formula; space group; system; theory; remark; result
α-quartz SiO2; P3221; B on Si's site next to C on O's site, in its lowest form at each charge; HSE06; "the supercell may bias an open shell's anisotropy; not checked against measurements"; "rate of change of the formation energy with equibiaxial tensile strain in (001), charge -1, Fermi level at the top of the valence band -4 meV/%; rate of change of the formation energy with uniaxial-stress tensile strain along [100], q = -1, Fermi energy at the valence band edge, lowest value over orientations -20 meV/%; maximum strain derivative of the defect formation energy over orientations, uniaxial tension along [100], charge state -1, Fermi level at the VBM 17 meV/%"
ferroelectric orthorhombic HfO2; -; N-F pair (N(O)–F(O)), in its lowest form at each charge; r2SCAN; "the supercell may bias an open shell's anisotropy; not checked against measurements"; "rate of change of the formation energy with equibiaxial tensile strain in (001), charge +1, Fermi level at the top of the valence band -33 meV/%; formation energy change per unit tensile strain under [100] uniaxial stress, q = +1, EF at the valence band maximum -24 meV/%"